We ran HSEsol on Al3PAs2(11-20) surface (P3m1) (4.0 Å slab) and found that its calculated E_gap is 2.82 eV.

We ran HSE06 on a sheet of InSb3Se4Te2 and found that its calculated E_gap is 0.99 eV.

We ran HSE06 on a two-dimensional (2D) nanosheet of InBi2SbTe6 (Pm) (1L nanosheet) and found that its calculated E_gap is 0.74 eV.

When a (100) film of Cu3Sb (about 9 Å thick, with Ag for the outermost Cu) is calculated with optB88-vdW, the calculated E_gap is 0.00 eV.

When a sheet of 1T-HfS2 (P-3m1) (3 layers) is calculated with PBE0@PBE, the calculated E_gap is 2.79 eV. In the lab, bulk HfS2 (P-3m1) shows a band gap of 1.9 eV.

When Hf2SiGe3N8 (Cm) is calculated with PBEsol, the calculated E_gap is 1.24 eV.

We ran HSE06 on GaAl2As3 (Imm2) and found that its calculated E_gap is 2.12 eV.

When WTaGe2Si2(100) surface (C2/m) (12.3 Å slab) is calculated with r2SCAN, the calculated E_gap is 0.00 eV.

We ran optB88-vdW on a sheet of TaSnS3Se (Pm) (2 layers) and found that its calculated E_gap is 0.00 eV.

We ran PBEsol on Al14PtNi (Cmmm) and found that its calculated E_gap is 0.00 eV.

We ran HSE06 on AlBN2 (Pmc21) and found that its calculated E_gap is 5.36 eV.

We ran LDA on GeSi3 (Cm) (remark: doubtful: the gap is so narrow that the bands may be crossed or inverted) and found that its calculated E_gap is 0.04 eV.

When InSc2AlN4 (P2/m) is calculated with LDA, the calculated E_gap is 1.32 eV.

We ran HSE06 on BiLi3(10-10) surface (P6_3/mmc) (8.3 Å slab) and found that its calculated E_gap is 0.38 eV. In experiments on bulk BiLi3 (Fm-3m), the band gap is 0.7 eV (thermal gap).

We ran PBE on a sheet of MnP2SnSe4S2 and found that its calculated E_gap is 0.73 eV.

When Nb4ScLaK2O12 (I4/mmm) is calculated with PBEsol, the calculated E_gap is 0.00 eV.

We ran PBEsol on the (010) surface of In2AlN3 (Imm2) (5.1 Å film) and found that its calculated E_gap is 0.24 eV.

When Mg6SiSnGe (Imm2) is calculated with HSE06@PBE, the calculated E_gap is 0.54 eV.

When Rb2Al2As2O7 (Imm2) is calculated with LAK, the calculated E_gap is 3.86 eV.

When SeS (P2) is calculated with LDA, the calculated E_gap is 0.52 eV.

We ran HSE06@PBE on CdPbSSe(11-20) surface (R3m) (6.0 Å slab) and found that its calculated E_gap is 2.10 eV.

When the (11-20) surface of In4GaP3As2 (R3m) (6.2 Å film) is calculated with PBEsol, the calculated E_gap is 0.45 eV.

When zinc-blende SnC is calculated with GLLB-SC, the calculated E_gap is 1.24 eV.

When zinc-blende CdO(110) surface (10.8 Å slab) is calculated with PBEsol, the calculated E_gap is 0.41 eV. In the lab, CdO (Fm-3m) shows an optical gap of 2.29 eV (polycrystal, direct, Burstein-shifted, electron concentration 0.9 to 1.6e20 cm-3, photocurrent quantum yield spectra).